[DFT (PBE)] monoclinic Tl3AsSe2S in Cm, +0.8% [001] uniaxial strain: longest distance from Tl to its first shell of neighbours = 3.522 Å, mean transverse strain = -0.273 %
[DFT (PBEsol)] rhombohedral Zr2CN in R-3m, (0001) plane strained biaxially by +1.5%: density of states within about 0.2 eV of the Fermi level = 0.256 states/eV per atom, mean Fermi velocity = 8.026 10⁵ m/s, energy relative to the unstrained cell = 8.528 meV/atom, mean in-plane stress, positive in tension = 7.358 GPa
[PET-OMat-S (machine-learned potential)] monoclinic PdFeMn in Cm (remark: doubtful): energy of formation = 0.07 eV/atom
[DFT (PBEsol)] cuprite Cu2O, (001) plane strained biaxially by +1.2%: mean electron mass = 0.94 m_e; vs lab value: unstrained Cu2O (Pn-3m): electron mass 0.98 m_e
[PET-OMat-S (machine-learned potential)] trigonal GaInNSb in P3m1: bulk modulus = 63 GPa
[r2SCAN+D3(BJ)] monoclinic Sb2STe2 in Cm, 6 GPa (remark: doubtful: the gap is so narrow that the bands may be crossed or inverted): calculated band gap = 0.03 eV
[LAK] tetragonal Al2AsSb in P-4m2 (remark: without LO-TO splitting): top optical phonon = 364 cm-1
[DFT (PBE)] monoclinic Al4Cu in C2/m, 10 GPa: density of states within about 0.2 eV of the Fermi level = 0.343 states/eV per atom